DFT results

With mBEEF, we obtain for Zn2Si2PSb2As (space group C2) a calculated band gap of 0.90 eV.

Calculations on CsRb₃Sn₂Zn₂ (space group Pm, #6) with PET-OMAD-S (machine-learned potential) yield a B0 of 13 GPa.

Calculations on La₂O₆PbTi (space group R3, #146) with DFT-r2SCAN (remark: doubtful) yield a hole conductivity effective mass (directional harmonic mean) of 1.700 m_0.

With SG4, we obtain for As₇InSc₄Y₂ (space group R3̄m, #166) (at 4.5 GPa) a N(E) within ~0.4 eV of EF of 0.205 states/eV per atom.

Calculations on La₂NiSe₄ (space group Fmmm, #69) with DFT-r2SCAN yield a magnetic moment of 0.00 μB per atom.

With MACE-MPA-0 (machine-learned potential), we obtain for InAl4As4Sb (space group R3m) a lowest optical phonon frequency at Γ (imaginary shown as negative) of 36.92 cm-1.

With DFT-PBEsol, we obtain for rutile F₂Ni (space group P4₂/mnm, #136) (remark: doubtful) a calculated direct gap Eg,dir of 1.147 eV. Experiment gives F2Ni (P42/mnm) a band gap of 9.0 eV.

Calculations on C₃H₃IN₂O₃ (space group P2₁/m, #11) with r2SCAN+rVV10 yield a calculated direct gap Eg,dir of 2.963 eV.